Calculated properties

crystal; space group; system; theory; remark; result
Al3Sc; Pm-3m; Cr on Sc's site, rich limits set by the pure elements or spontaneous vacancies, ignoring other compounds; PBEsol on r2SCAN geometries; not checked against measurements; "solution energy (Al-rich, Cr from bulk Cr) 0.47 eV; solution energy (Sc-rich, Cr from bulk Cr) 2.36 eV"
reaction RuOF4(g) + 1/3 Al(CH3)3(g) → Ru(s) + 1/3 AlF3(g) + CF2O(g) + H2(g) + HF(g); -; -; CCSD(T) with measured sublimation enthalpies; -; reaction enthalpy at 298 K -5.66 eV
elementary step CH2C(CH)OH* + * → CH2C(CH)O* + H* on Ni(111); -; -; harmonic transition-state theory on rev-vdW-DF2; this method missed its lab check on barriers; "log10 of the forward rate constant in s⁻¹ (200 °C) 4.4; log10 of the forward rate constant in s⁻¹ (300 °C) 5.9; log10 of the forward rate constant in s⁻¹ (400 °C) 7.0; log10 of the backward rate constant in s⁻¹ (300 °C, per site at unit coverages) 6.3"
4H-SiC; P63mc; arsenic on the carbon site, on the 2b site with 4 Si neighbours at a mean 1.88 Å; HSE06; -; "distance from the As atom to its nearest neighbour, Si (charge +1) 2.19 Å; displacement of the As atom from the lattice site (charge +1) 0.01 Å; distance from the As atom to its nearest neighbour, Si (charge 0) 2.20 Å; displacement of the As atom from the lattice site (charge 0) 0.02 Å"